Computed values

ZnFeSi2O6 (space group C2/c), (110) surface; r2SCAN+U+rVV10; surface energy: 1.08 J/m2
Ta<sub>3</sub>Si<sub>2</sub>(211) (space group P4/mbm); RPBE; adsorption energy of H by RPBE: -0.84 eV
Cu3As (space group I-43d); PBEsol; bulk modulus: 119 GPa
NaErF<sub>4</sub> (sodium erbium tetrafluoride) (space group I4<sub>1</sub>/amd); r2SCAN; electronic permittivity by r2SCAN: 2.18
La<sub>12</sub>Ga<sub>20</sub>O<sub>47</sub>S(11-1) (space group P1); r2SCAN; surface energy: 1.15 J/m2
BaAg<sub>3</sub>Te<sub>3</sub> (space group Immm); r2SCAN+rVV10; bulk modulus: 34 GPa
NdMg<sub>5</sub>Ni(132) (space group Cmcm), nonmagnetic calculation; PBEsol; work function: 3.44 eV
YPd<sub>5</sub>Se (space group P4/mmm); r2SCAN; net moment: 0.00 μB/atom